AgIn<sub>2</sub>LaBi<sub>2</sub> [P-3m1], on the lattice of AgLi2LaBi2 by WC -> density of states within about 0.2 eV of the Fermi energy 0.570 states/eV per atom
Sr2RuCuZn6 [C2/m], +1% biaxial strain in the (001) plane by HSE06 -> density of states within about 0.2 eV of the Fermi energy 0.313 states/eV per atom, elastic strain energy 0.717 meV atom⁻¹, mean in-plane stress σ<sub>∥</sub> (positive = tensile) 0.557 GPa
FeMnPtPd2Ni3 [Pm], at 4.5 GPa by HSE06 (remark: doubtful: the cell isn't fully relaxed) -> density of states within about 0.2 eV of the Fermi energy 0.362 states/eV per atom, degree of spin polarisation around E<sub>F</sub> -34.74 %, highest spin magnetic moment among all atomic sites 4.207 μ_B
MnFe<sub>8</sub>Pt [Cmmm] by HLE17 -> density of states within about 0.2 eV of the Fermi energy 0.682 states/eV per atom, degree of spin polarisation around E<sub>F</sub> -72.53 %, highest spin magnetic moment among all atomic sites 3.796 μ_B